With LDA, we obtain for Ti2SnN in P63/mmc a density of states N(E) averaged over approximately E<sub>F</sub> ± 0.4 eV of 0.650 states/eV per atom.